Ge2MnO6 (space group P42/mnm) was studied in DFT (r2SCAN), where its density equals 5.88 g/cm³, its energy above competing phases equals 6 meV/atom and its cohesive energy equals 4.99 eV/atom. Within r2SCAN+rVV10, GeSb (space group P-3m1) is found to have a volume of 27.7 Å³ per atom. Ge6Rh7Y4 (space group Cmmm) was studied in DFT (r2SCAN), where its density equals 8.60 g/cm³, its energy above competing phases equals 91 meV/atom, its cohesive energy equals 5.49 eV/atom and its states at Fermi level equals 0.49 per eV per atom. MgGa2SiAs4 (space group I-42m) was studied in a fit to the RPA's screening (on r2SCAN's bands), where its inverse range of the screening equals 1.18 Å⁻¹. Within DFT (r2SCAN), GeMgN5Sc3 (space group Pm) is found to have a largest atomic moment of 0.41 μB, a magnetisation of 0.01 T, a size of the spin polarisation at Fermi level of 34 % and a lead of parallel spins over the best other order of 4 meV per magnetic atom. Cs2MgTe2 (space group P42/mcm) was studied in r2SCAN+rVV10, where its bulk modulus equals 16 GPa. AsRh2 (space group P4/nmm) was studied in DFT (r2SCAN), where its volume equals 14.8 Å³ per atom. AuPSr (space group P63/mmc) was studied in DFT (r2SCAN), where its bulk modulus equals 71 GPa. Te3V(010) (space group Cmcm) was studied in r2SCAN+rVV10, where its work function equals 5.00 eV. Within DFT (r2SCAN), GeNb7 (space group P21/m) is found to have a density of 8.45 g/cm³, an energy above competing phases of 8 meV/atom, a cohesive energy of 6.30 eV/atom and a states at Fermi level of 0.93 per eV per atom. MnO3V (space group Cc) was studied in r2SCAN+U, where its shear modulus equals 73 GPa and its Young's modulus equals 189 GPa. Within DFT-PBEsol, BaNNi (space group P42/mmc) is found to have a density of 6.48 g/cm³, an energy above competing phases of 45 meV/atom and a states at Fermi level of 0.41 per eV per atom. Within DFT (r2SCAN), Co3Si (space group Fm-3m) is found to have an energy of formation of -0.24 eV per atom. Within DFT (r2SCAN), Ba2Nd2Cu2Ti2O11 (space group P4/mmm) is found to have an energy of formation of -2.92 eV per atom. Within DFT (r2SCAN), N6Ti3W (space group Pm) is found to have an energy of formation of -1.17 eV per atom. Zr6MnRu3Al2O2 (space group R-3m) was studied in DFT-PBEsol, where its computed band gap equals 0.00 eV.